Calculated properties

AgInSiSe₄ in I4̄ / mBEEF / formation energy: -0.47 eV per atom
CuHg₂AlS₄ in I4̄2m / PET-OMAD-S (machine-learned potential) / formation energy: -0.50 eV per atom